- monoclinic BiO$_4$Ru [Pc]: r2SCAN absolute value of eQV_zz/h at the ruthenium nucleus 129 MHz, Ru NQR frequency ν$_{NQR}$ (highest line) 38.7 MHz
- orthorhombic AlAu$_2$Hf$_2$ [Cmmm]: r2SCAN absolute value of eQV_zz/h at the aluminum nucleus 5.62 MHz, Al NQR frequency ν$_{NQR}$ (highest line) 1.69 MHz
- hexagonal Ga$_4$InSn [P6/mmm]: r2SCAN absolute value of eQV_zz/h at the gallium nucleus 38.0 MHz, Ga NQR frequency ν$_{NQR}$ (highest line) 19.0 MHz, zz component of the Sn electric-field-gradient tensor in its principal axis system 2.27 ×10²¹ V/m², quadrupole asymmetry parameter for tin 0.00
- monoclinic Bi$_2$ClIrSe$_4$ [C2/m]: r²SCAN+rVV10 absolute value of eQV_zz/h at the chlorine nucleus 14.8 MHz, Cl NQR frequency ν$_{NQR}$ (highest line) 7.90 MHz
- ScMnRuSi2 [I-4m2]: r2SCAN absolute value of eQV_zz/h at the manganese nucleus 27.2 MHz, Mn NQR frequency ν$_{NQR}$ (highest line) 8.16 MHz, zz component of the Ru electric-field-gradient tensor in its principal axis system 3.96 ×10²¹ V/m², quadrupole asymmetry parameter for ruthenium 0.00, absolute value of eQV_zz/h at the ruthenium nucleus 44.0 MHz, Ru NQR frequency ν$_{NQR}$ (highest line) 13.2 MHz
- RbKH2Br4 [I422]: r²SCAN+rVV10 absolute value of eQV_zz/h at the potassium nucleus 0.668 MHz, K NQR frequency ν$_{NQR}$ (highest line) 0.334 MHz, zz component of the H electric-field-gradient tensor in its principal axis system 0.49 ×10²¹ V/m², quadrupole asymmetry parameter for hydrogen 0.03, absolute value of eQV_zz/h at the hydrogen nucleus 0.034 MHz, H NQR frequency ν$_{NQR}$ (highest line) 0.026 MHz
- Mg3Cu2AgIn3 [P-62m]: r2SCAN absolute value of eQV_zz/h at the copper nucleus 1.12 MHz, Cu NQR frequency ν$_{NQR}$ (highest line) 0.558 MHz, zz component of the Ag electric-field-gradient tensor in its principal axis system 3.98 ×10²¹ V/m², quadrupole asymmetry parameter for silver 0.00, zz component of the In electric-field-gradient tensor in its principal axis system 5.86 ×10²¹ V/m², quadrupole asymmetry parameter for indium 0.39
- Sc4NiZnGa2 [R-3m]: r2SCAN absolute value of eQV_zz/h at the zinc nucleus 2.71 MHz, Zn NQR frequency ν$_{NQR}$ (highest line) 0.813 MHz, zz component of the Ga electric-field-gradient tensor in its principal axis system 0.07 ×10²¹ V/m², quadrupole asymmetry parameter for gallium 0.00, absolute value of eQV_zz/h at the gallium nucleus 0.293 MHz, Ga NQR frequency ν$_{NQR}$ (highest line) 0.147 MHz